At the HSE06+BSE level, orthorhombic SrZrF₆ [Cmme] shows a binding energy of the first direct exciton of 2.370 eV, a lowest optically allowed excitonic transition energy of 6.766 eV and a refractive index n at 589 nm with electron-hole interaction of 1.620.